Q: What does rev-vdW-DF2 give for cubic MgCaScIn (space group F-43m)?
A: The E_form is -0.28 eV atom⁻¹.

Q: What does HSE03 give for tetragonal CoAuSn4 (space group P4/mmm) (remark: without LO-TO splitting)?
A: The highest Γ-point phonon frequency is 175 cm-1.

Q: What does HSE06 hybrid DFT give for rhombohedral InAl3PSb3 (space group R3m)?
A: The softest optical mode frequency at q = 0 (negative if unstable) is 61.18 cm-1.

Task: estimate the HSE06 hybrid DFT result for hexagonal CdZnSn (space group P63mc) (on the lattice of MgZnSn).
Answer: calculated Eg 0.00 eV

Task: estimate the TASK result for MgSnHg2S4 (space group I-42m).
Answer: calculated Eg 1.03 eV

Task: estimate the r2SCAN+rVV10 result for monoclinic Mg2LaYNi4Ga4 (space group C2/m).
Answer: V/N 17.1 Å^3/atom

Q: What does DFT (PBEsol) give for NaScAg2Cl6 (space group R3) (+0.75% biaxial strain in the (0001) plane) (remark: without LO-TO splitting)?
A: The highest Γ-point phonon frequency is 281 cm-1.

Task: estimate the GW (G₀W₀@r2SCAN) result for monoclinic KHS (space group P21/m).
Answer: calculated smallest valence-to-conduction band gap at the same k-point 5.933 eV